First-principles data

According to GGA-PBEsol, the NaNpCO₅(100) surface (Pmn2₁) (slab thickness = 4.9 Å) has an average nearest-neighbor distance of 1.594 Å, a vertical distance between the film's topmost and bottommost nuclei of 6.984 Å and a shortest interatomic contact of 1.244 Å. At the r²SCAN level, the Ni₈Sb(001) surface (I4/mmm) (slab thickness = 5.4 Å) shows an average nearest-neighbor distance of 2.421 Å, a vertical distance between the film's topmost and bottommost nuclei of 4.280 Å and a shortest interatomic contact of 2.396 Å. At the r²SCAN level, the B₅PAs₃Sb(112̄0) surface (R3m) (slab thickness = 6.8 Å) shows an average nearest-neighbor distance of 2.017 Å, a vertical distance between the film's topmost and bottommost nuclei of 6.229 Å and a shortest interatomic contact of 1.901 Å. According to r²SCAN, the Cd₄SnS₅(100) surface (I4/mmm) (slab thickness = 7.7 Å) has an average nearest-neighbor distance of 2.588 Å, a vertical distance between the film's topmost and bottommost nuclei of 7.233 Å and a shortest interatomic contact of 2.548 Å.